Computed values

| crystal | symmetry | case | functional | remark | result |
|---|---|---|---|---|---|
| the third transition state in the aqueous cleavage of the Si-O bond of Si(OH)2F-OSiH3 (a cluster model of SiO2) by water (helped by H2SO4) | - | 3 further explicit waters, etchant at 1 mol/L, its parts already together, associative path; at this point: H transfer | B3LYP-D4/C-PCM | - | Si(central)–O(leaving) bond length 1.841 Å; imaginary frequency (absolute value) 565 cm⁻¹ |
| C | No. 227 | biaxial tension, εxx = εyy, σzz = 0, z ⊥ (110) | PBEsol | not checked against measurements | ideal biaxial strength (first maximum of the true stress) 93.7 GPa; biaxial ε_eng at σ_peak 16 % |